Task: estimate the r2SCAN meta-GGA result for an O atom (neighbours Ga at 2.00 Å (which has 6 O), In at 2.17 Å (4 O), In at 2.21 Å (5 O), Ga at 2.23 Å (4 O); 2.57 Å from the defect) at an O vacancy holding one H (charge +1; as H on metal; the missing O was bonded to 2 In and 1 Ga; nearest metals Ga at 1.9 Å, In at 2.1 Å, In at 2.7 Å, In at 3.5 Å and In at 3.6 Å) in amorphous-phase InGaZnO4 (remark: such values missed their lab check; a learned potential made the glass).
Answer: quadrupole coupling C_Q of ¹⁷O 3.59 MHz and field-gradient asymmetry η 0.38